Calculated properties

compound  symmetry  functional  spontaneous magnetization [T]  spin polarization P at the Fermi energy [%]
orthorhombic LaCoSn$_3$  Cmmm  DFT-r2SCAN  0.086  -36